Calculated properties

Task: estimate the TPSSh result for AgAu$_{2}$VSe$_{4}$ in P$\bar{4}$2m (remark: doubtful: it includes the strain energy of another functional's geometry).
Answer: energy of mixing ΔE$_{mix}$ (reference states: Au$_{3}$VSe$_{4}$ and Ag$_{3}$VSe$_{4}$, both in space group P$\bar{4}$3m) -1.897 meV atom⁻¹